Simulation summary

1. Ca2CoIrO6 in P-1: r2SCAN+U mean Ca Bader volume 11.7 Å³, mean Co Bader volume 8.5 Å³, mean Ir Bader volume 10.4 Å³, mean O Bader volume 12.2 Å³
2. FrMoBr₆ in C2/c, monoclinic: r2SCAN+U+rVV10 nearest-neighbour bond length d(Mo–Br) 2.50 Å, nearest-neighbour bond length d(Fr–Br) 3.71 Å
3. Ba(BF4)2 in C2/m: hybrid DFT (HSE06) computed lowest direct bandgap 10.64 eV, computed Eg^SOC 10.62 eV
4. CsTl₂Cu₂F₇ in I4/mmm, tetragonal: r2SCAN+U formation energy -2.1 eV per atom
5. Sr5(PO4)3Cl in P63/m: r2SCAN + spin-orbit coupling electronic band gap at the r2SCAN+SOC level 5.94 eV
6. CaPt₆Ga₁₂ in R3̄m, rhombohedral: DFT (r2SCAN) formation energy -0.6 eV per atom
7. ScCr₂B₆ in P6/mmm, hexagonal: DFT (r2SCAN) ρλ figure of merit along the worst transport axis 23.7 ×10⁻¹⁶ Ω m², degree of transport spin polarisation -31 %
8. half-Heusler GdAuPb: DFT (r2SCAN) (remark: metallic, and in good metals electrons carry most of the heat) K/μ 2.13, compressional wave velocity 3.29 km s⁻¹, vt 1.77 km s⁻¹, Debye velocity 1.97 km s⁻¹, Debye temperature (ΘD) 197 K, κ_min 0.43 W/(m K)
9. SrInAlF₆ in P312, trigonal: DFT (r2SCAN) In quadrupolar coupling magnitude 12.5 MHz, highest zero-field quadrupole resonance frequency of the In nuclei 2.09 MHz, EFG Vzz (Al) 0.165 ×10²¹ V/m², EFG asymmetry parameter η at the Al site 0.00, Al quadrupolar coupling magnitude 0.584 MHz, highest zero-field quadrupole resonance frequency of the Al nuclei 0.175 MHz
10. ZrGeO4 in I41/amd: GW (G0W0 from r2SCAN) computed energy band gap 6.9 eV
11. Cs₂ZnVS₄ in Fddd, orthorhombic: r2SCAN+rVV10 hull distance 48 meV per atom, atomization energy per atom 3.84 eV per atom, density 3.58 g/cm3
12. monoclinic potassium gadolinium tungstate: DFT (r2SCAN) computed dE_g^dir/d ln V 0.97 eV, d ln M/d ln V 0.01, bulk modulus B 97.9 GPa